DFT results

With DFT-r2SCAN, we obtain for CuAgAl12 in C2/m (remark: doubtful: it includes the strain energy of another functional's geometry) a ΔH_mix relative to AgAl6 (R-3m) and CuAl6 (R-3m) of 5.781 meV/atom.